DFT results

With LAK on r²SCAN geometries, we obtain for an O atom (bonded to 1 In, 1 Ga and 1 Zn at 1.84 to 2.09 Å) in low-density non-crystalline InGaZnO4 (mass density 4.75 g/cm³) (defect-free, melt-quenched sample 3) (remark: such values missed their lab check; a learned potential made the glass) a nuclear quadrupole coupling constant C_Q of ¹⁷O of 4.31 MHz. Calculations on electron-impact cracking of Mo(C6H6)(CO)2 gas to Mo(C6H6)(CO)⁺ + CO + 2e⁻ with ωB97M-V//ωB97X-D3(BJ) (remark: not checked against measurements; far from the other functionals) yield a 0 K thermochemical limit for the reaction of 8.15 eV. Calculations on acac* + H2O* → Hacac* + OH* on Mo(110) (Hacac: acetylacetone (enol), acac: acetylacetonate) with optB88-vdW//rev-vdW-DF2 (remark: the same calculation in rev-vdW-DF2 missed its lab check) yield an activation barrier from reactants adsorbed at infinite separation of 0.20 eV. With r²SCAN on r²SCAN+rVV10 geometries, we obtain for the adsorbed product of the step O-Hf(NMe2)3* + O3 → O-Hf(NMe2)2(NMeCH2-OOOH)* (earlier: Hf(NMe2)4 binds at O-H and loses NMe2 as HNMe2) on hydroxylated monoclinic HfO2(-111), with 2.3 terminal OH and 2.3 bridging OH per nm² (coverage 0.76 per nm²) (remark: the product may have lower forms) a vacuum level (VL) shift due to the adsorbate, referenced to the adsorbate-free surface of -0.21 eV. With a collision-limit estimate on PBE0-D3(BJ), we obtain for the gas-phase reaction BH2(SiH3) → BH(SiH3) + H (remark: not checked against measurements) an upper bound on log10(k∞/s⁻¹) at 200 °C of -28.3, an upper bound on log10(k∞/s⁻¹) at 300 °C of -20.4 and an upper bound on log10(k∞/s⁻¹) at 400 °C of -14.8. Calculations on the reaction Ru(C6H6)(chd) → Ru(C6H6)* + chd (Ru(C6H6)(chd) = (benzene)(1,3-cyclohexadiene)ruthenium) at a full inhibitor layer of (dimethylamino)trimethylsilane (bound by SiMe3(NMe2) + H* → SiC3H9* + C2H7N; 2.8 per nm²) on amorphous SiO2 with 4.1 OH per nm² (1.45 nm² cell, gas at 10 Pa) with transition-state theory on r²SCAN+rVV10 (remark: not checked against measurements; a higher saddle may lie on the way; a spectator ligand has slipped on or left its metal; from a constrained structure, not a true saddle; one patch of a glass that a learned potential made; the constraint may raise the top; the slab has a lower form; the true top may be higher; with estimated vibrations) yield a log₁₀ of the net reaction rate per surface site (s⁻¹) at 150 °C, side reactions ignored of -48.1, a log₁₀ of the net reaction rate per surface site (s⁻¹) at 250 °C, side reactions ignored of -39.1 and a log₁₀ of the net reaction rate per surface site (s⁻¹) at 350 °C, side reactions ignored of -33.0. Calculations on an unsupported nanowire of diameter 1.27 nm with its axis along [111], made of cubic aluminum (Fm-3m) (temperature 300 K, axial current flow, 55 atoms in the 1D unit cell) with r2SCAN meta-GGA (remark: not checked against measurements) yield a ballistic conductance Gb of 10.3 G₀, a Sharvin conductance per unit area of 0.634 ×10¹⁵ S/m², a (G_bal/A)/(G_bal/A)_bulk of 0.451 and a σ/σ_bulk in the constant relaxation time approximation with τ = τ_bulk of 0.291. Calculations on the gas-phase ligand-exchange reaction SnCl4 + Si2H6 → SnHCl3 + SiH3SiH2Cl with transition-state theory with Eckart tunneling on PW6B95-D3(BJ)//ωB97X-D3(BJ) (remark: not checked against measurements) yield a log10(k∞/cm³ molecule⁻¹ s⁻¹) at 100 °C of -30.5, a log10(k∞/cm³ molecule⁻¹ s⁻¹) at 200 °C of -27.0, a log10(k∞/cm³ molecule⁻¹ s⁻¹) at 300 °C of -24.7 and a log10(k∞/cm³ molecule⁻¹ s⁻¹) at 400 °C of -23.0. Calculations on Sb on B's site in BN (F-43m) (charge +1, 1 unpaired electron, no free-carrier scattering, 1e20 defects/cm³) with r²SCAN + T-matrix and Boltzmann transport (remark: this method missed its lab check on dopants that give free carriers; the defect's scattering is probably a little low; leaves out scattering by the defect's spin or reorientation) yield a reduction in lattice thermal conductivity at 300 K of 68 % and an additional thermal resistivity at 300 K of 2.6 m K/kW. Calculations on the gas-phase reaction SeH(NEt2) → Se + HNEt2 with ωB97M(2)//PBE0-D3(BJ) (remark: not checked against measurements; the products need a change of spin) yield a ΔH‡ (298 K), one step of 136.3 kJ/mol. With HSE06 + Boltzmann transport with a constant relaxation time, we obtain for hexagonal LaMgCu2 (P63/mmc) (r²SCAN geometry) (remark: the same calculation in r2SCAN missed its lab check on Hall coefficients for a constant mean free path; so anisotropic that a polycrystal's value can lie far from the mean) an ordinary RH at 295 K (H ∥ a, low-field limit, negative if electron-like) of 1.96 ×10⁻¹⁰ m³/C, a low-field ordinary RH (295 K, H ∥ c) of 1.22 ×10⁻¹⁰ m³/C and an ordinary RH at 295 K (low-field limit, directional average, negative if electron-like) of 1.72 ×10⁻¹⁰ m³/C. Calculations on an In atom (bonded to 5 O; 3.21 Å from the defect) at interstitial H (charge -1; as a hydroxyl; nearest metals Zn at 2.5 Å, Zn at 2.5 Å, Zn at 2.6 Å, In at 2.7 Å and In at 2.7 Å) in amorphous indium gallium zinc oxide with an atomic ratio of In:Ga:Zn = 2:1:3 with LAK on r²SCAN geometries (remark: such values missed their lab check, which had only other elements; a learned potential made the glass; metals trap two of the electrons, and in HSE06 such forms are almost never as stable as charge +1; includes a lasting rearrangement of the glass) yield a ¹¹⁵In quadrupolar coupling constant C_Q of 280 MHz. Calculations on interstitial H near the interface of SiO2 on Si(001) under 1.5% biaxial tension (amorphous SiO2 layer, 5.5 Å away from interface 1, bonded to 1 oxygen when the charge is +1 and to 1 silicon when it is -1) with r2SCAN meta-GGA (remark: one site in one model; one charge is only metastable; the same calculation in HSE06 missed its lab check) yield a Fermi energy relative to the Si VBM at which charge states +1 and 0 are equally stable of 1.13 eV and a Fermi energy relative to the Si VBM at which charge states 0 and -1 are equally stable of -0.16 eV. With ωB97M-V//r²SCAN+rVV10, we obtain for the etch step *Al + *OH + HF(g) + NH3(g) → *Al-F + H2O(g) + NH3(g) (HF turning OH into H2O, with NH3 as the proton's relay) on hydroxylated α-Al2O3(0001) surface (15.3 bridging OH/nm²) (1.37 nm² slab cell) (remark: not checked against measurements; a surface atom is also pulled from its site) a reaction energy from the separated reactants to the separated products of 1.73 eV and a reaction energy from the separated reactants to the adsorbed products, before desorption of 0.09 eV. Calculations on dissolved Si in Zr (P63/mmc) with optB86b-vdW on r²SCAN geometries (remark: the same calculation in r2SCAN missed its lab check) yield an equilibrium activation enthalpy of interstitial diffusion, with its most stable site as the zero of energy of 1.88 eV. Calculations on an adlayer of CH3 on Si/Ti-terminated C54-TiSi2(131) (axes a < b < c) (1.11 nm² cell) with r²SCAN+rVV10//rev-vdW-DF2 (remark: not checked against measurements; the surface itself rearranges) yield a mean adsorption energy per adsorbate at 10.0 per nm² (negative values mean binding) of -1.83 eV and a mean adsorption energy per adsorbate at 10.9 per nm² (negative values mean binding) of -1.68 eV. With r2SCAN meta-GGA, we obtain for P42/nmc-phase Hf0.5Zr0.5O2 (tetragonal) (-2% biaxial strain relative to the polar phase's (111) plane, lowest-energy orientation for this phase, one Hf16Zr16O64 SQS cell) (remark: not checked against measurements; the tetragonal cell is distorted, and is tetragonal only on average) an average high-frequency dielectric constant ε∞ of 4.76. Calculations on SiCl2N(C(CH3)(NCH3))(CH3)* → SiClN(C(CH3)(NCH3))(CH3)* + Cl* on the Si-terminated CoSi2(111) surface with RPBE//rev-vdW-DF2 yield a barrier height from the adsorbed reactant to the transition state of 0.56 eV. With r2SCAN meta-GGA, we obtain for an ordered substitutional alloy with B occupying 1/8 of the Si sites in silicon (Fd-3m) (Si7B (P-43m), uncharged cell, stretched in the [111] direction with all other strains free to relax) a σ_true at 15% tensile strain of 21.8 GPa, a σ_true at 17.5% tensile strain of 23.3 GPa, a σ_true at 18.2% tensile strain of 23.3 GPa, a σ_true at 18.8% tensile strain of 23.4 GPa and a σ_true at 19.4% tensile strain of 23.0 GPa. With ωB97M-V//ωB97X-D3(BJ), we obtain for the dissociation of gaseous WSF2⁺ into WF2 and S⁺ (remark: not checked against measurements; a ground state's spin is unsure) a fragmentation energy at 0 K of 6.65 eV. Calculations on the first transition state in the aqueous cleavage of the Si-O bond of Si(CH2CH2CF3)(OH)2-OSiH3 (a cluster model of a low-k film or a silane's monolayer) by F⁻ (3 further explicit waters, etchant at 1 mol/L, associative path; at this point: Si-F forms) with B3LYP-D4/C-PCM yield a length of the Si–O bond to the leaving group of 1.706 Å, a magnitude of the unstable-mode frequency of 109 cm-1, a Si-F distance (forming bond) of 2.109 Å and an attack angle relative to the bond to the leaving group of 175 degrees. Calculations on the surface reaction NH2N_ads → NH2_ads + N_ads on single-crystal W(110) with optB88-vdW//rev-vdW-DF2 (remark: the same calculation in rev-vdW-DF2 missed its lab check) yield a barrier height from the adsorbed reactant to the transition state of 0.41 eV. Calculations on the aqueous [TeO2(OH)]⁻ ion (S = 0 state in trigonal-pyramidal geometry) with B3LYP-D4/C-PCM with no outer waters yield a Te–O distance (terminal oxo) of 1.869 Å and a bond length R(Te–OH) of 2.035 Å. With RPBE on r²SCAN+rVV10 geometries, we obtain for one iridium atom on free-standing monolayer 1H-MoSe2 with a vacancy of one molybdenum and three of its selenium neighbours (cut from the upper face) (remark: the same calculation in r2SCAN+rVV10 missed its lab check) a binding energy at the global-minimum site with respect to the free atom, positive if bound of 6.89 eV and a most favourable site energy, adatom on the perfect sheet taken as zero of -4.70 eV. With HSE06 hybrid DFT, we obtain for the vacancy-H pair (Va(Ga)–H(i)) in zincblende gallium arsenide (F-43m) (charge -1, spin 1/2, about Cs symmetry, nucleus: As with 4 Ga at 2.45 to 2.47 Å, 4.14 Å from the atom with the most spin, mean of 2 alike) (remark: probably depends on the cell's size; rough, as it's sensitive to the k-mesh) an eQV_zz/h at the ⁷⁵As nucleus of -5.39 MHz and a quadrupole asymmetry parameter of 0.86. Calculations on an O atom (bonded to 1 Ga and 3 Zn; 3.62 Å from the defect) at interstitial H (charge -1; as H on metal; nearest metals Ga at 1.5 Å, Ga at 2.3 Å, Zn at 2.5 Å, Zn at 3.0 Å and Ga at 3.1 Å) in amorphous indium gallium zinc oxide with an atomic ratio of In:Ga:Zn = 1:1:4 with HSE06 on r²SCAN geometries (remark: such values missed their lab check; a learned potential made the glass; usually not the lowest form at this charge) yield a nuclear quadrupole coupling constant C_Q of ¹⁷O of -2.99 MHz. With rev-vdW-DF2//r²SCAN+rVV10, we obtain for the etch step (*Ge)(*GeH)(*Si)Si(OH) + HF(g) → (*Ge)(*GeH)SiF(OH) + *SiH (HF breaking the Si-Si back bond) on Si0.5Ge0.5(100), with OH on each dimer's Si and H on its Ge, on alternate sides of the row (at the Si that starts bonded to O at 1.66, Si at 2.36, Ge at 2.40 and Ge at 2.47 Å, whose 2.36 Å bond breaks, 1.22 nm² cell) (remark: not checked against measurements; one random arrangement of the alloy) an adsorption energy ΔE_ads of the unreacted species (more negative = more strongly bound) of -0.69 eV and a reaction energy ΔEr (product relative to isolated reactants) of -0.91 eV. Calculations on randomly distributed substitutional Pt on Si sites in orthorhombic platinum silicide (Pnma) (6.0 defects per 100 lattice sites, i.e. 12% of the Si sublattice) with r²SCAN on PBEsol geometries (remark: the perfect host distorts too; a cell changed shape, which a film might not allow) yield an estimated relative weight of Si states in the Fermi-level PDOS of 15 % and an estimated relative weight of Pt states in the Fermi-level PDOS of 85 %. With ωB97M-V//r²SCAN+rVV10, we obtain for benzene adsorbed on β-Si3N4(0001) with 6.0 NH2 and 6.0 NH per nm² (coverage 0.67 × 10¹⁴ cm⁻², molecular state) (remark: not checked against measurements) an adsorption energy E_ads (negative = exothermic) of -0.40 eV. With r²SCAN+rVV10, we obtain for (La, Ce)-codoped Hf0.5Zr0.5O2 in the antipolar Pbca structure (12.5% and 6.25% cation substitution, respectively, with compensating vacancies at 3.12% of O sites) (unstressed, disorder represented by a single Hf13Zr13La4Ce2O62 quasirandom cell) (remark: not checked against measurements; the antipolar phase is strongly distorted) a theoretical band gap (counting any defect levels) of 2.07 eV. Calculations on a single gas-phase pair of neutral P and Y atoms (lowest electronic state found, positive when Y carries the partial positive charge) with scalar-relativistic r²SCAN yield a μ(R = 0.5 Å) of 3.48 D, a μ(R = 0.6 Å) of 4.39 D, a μ(R = 0.7 Å) of 4.26 D, a μ(R = 0.8 Å) of 3.48 D, a μ(R = 0.9 Å) of 2.82 D and a μ(R = 1 Å) of 2.58 D. Calculations on polar orthorhombic (space group No. 29) HfO2 with Si on 6.25% of cation sites, the dopants arranged to fill adjacent cation planes normal to c in turn (stress-free Hf30Si2O64 supercell, lowest-barrier unconstrained polarization reversal pathway found in 32 f.u.) with r²SCAN+rVV10 (remark: not checked against measurements) yield a polarization reversal barrier of 16.1 meV per formula unit.